Simulation summary

HSE run on amorphous mixed oxide of indium, gallium and zinc in the atomic proportions 1:1:2, O vacancy holding one H (charge 0; as H on metal; the missing O was bonded to 1 In and 2 Zn; nearest metals Zn at 1.7 Å, Zn at 2.0 Å, In at 2.3 Å, Zn at 3.0 Å and Zn at 3.1 Å) (remark: not checked against measurements; a learned potential made the glass; a separate and much higher structure than the next lower charge's) finished: energy relative to the average of the two neighboring charge states (positive if this form is never stable) = 2.17 eV
HSE run on low-density amorphous structure of InGaZnO4 at 5.24 grams per cubic centimetre, interstitial H (charge 0; as H on metal; nearest metals Zn at 1.7 Å, In at 2.2 Å, Zn at 2.5 Å, Ga at 2.8 Å and In at 3.1 Å) (remark: not checked against measurements; a learned potential made the glass; the structure isn't a minimum in HSE06) finished: energy relative to the average of the two neighboring charge states, positive if this configuration is never stable, with only the hydride counted at -1 = 2.45 eV
HSE run on amorphous mixed oxide of indium, gallium and zinc in the atomic proportions 1:4:1, O vacancy holding one H (charge 0; as H on metal; the missing O was bonded to 1 In and 2 Ga; nearest metals Ga at 1.7 Å, Ga at 2.1 Å, In at 3.0 Å, Ga at 3.2 Å and Ga at 3.3 Å) (remark: not checked against measurements; a learned potential made the glass; it may ionize in a larger cell) finished: energy relative to the average of the two neighboring charge states (positive if this form is never stable) = 1.69 eV
HSE run on In-Zn-O in the amorphous phase (In:Zn at. ratio 1:3), O vacancy holding one H (charge 0; as H on metal; the missing O was bonded to 4 Zn; nearest metals Zn at 1.9 Å, Zn at 2.1 Å, Zn at 2.1 Å, Zn at 2.7 Å and Zn at 3.3 Å) (remark: not checked against measurements; a learned potential made the glass; the structure isn't a minimum in HSE06; it may ionize in a larger cell) finished: energy relative to the average of the two neighboring charge states (positive if this form is never stable) = 0.81 eV
HSE run on Ga2O3 in the amorphous phase, O vacancy (charge +1; the missing O was bonded to 3 Ga; nearest metals Ga at 1.9 Å, Ga at 2.4 Å, Ga at 3.0 Å, Ga at 3.2 Å and Ga at 3.7 Å) (remark: not checked against measurements; a learned potential made the glass) finished: energy relative to the average of the two neighboring charge states (positive if this form is never stable) = 1.08 eV
HSE run on In-Ga-O in the amorphous phase (In:Ga at. ratio 1:5), interstitial H (charge 0; as H on metal; nearest metals Ga at 2.2 Å, Ga at 2.9 Å, In at 3.1 Å, Ga at 3.3 Å and Ga at 3.3 Å) (remark: not checked against measurements; a learned potential made the glass; the structure isn't a minimum in HSE06) finished: energy relative to the average of the two neighboring charge states, positive if this configuration is never stable, with only the hydride counted at -1 = 1.91 eV
HSE run on amorphous mixed oxide of indium, gallium and zinc in the atomic proportions 1:3:2, O vacancy with one H 2.4 Å away (charge 0; as H on metal; the missing O was bonded to 2 In, 1 Ga and 1 Zn; the metals nearest to the vacant site are In at 2.0 Å, In at 2.1 Å, Ga at 2.2 Å, Zn at 2.5 Å and Zn at 3.6 Å) (remark: not checked against measurements; a learned potential made the glass) finished: energy relative to the average of the two neighboring charge states (positive if this form is never stable) = 0.89 eV
HSE run on amorphous mixed oxide of indium, gallium and zinc in the atomic proportions 3:2:1, O vacancy with one H 2.8 Å away (charge 0; as H on metal; the missing O was bonded to 1 In, 1 Ga and 2 Zn; the metals nearest to the vacant site are Ga at 2.0 Å, In at 2.0 Å, Zn at 2.2 Å, Zn at 2.5 Å and In at 3.6 Å) (remark: not checked against measurements; a learned potential made the glass; it may ionize in a larger cell) finished: energy relative to the average of the two neighboring charge states (positive if this form is never stable) = 1.13 eV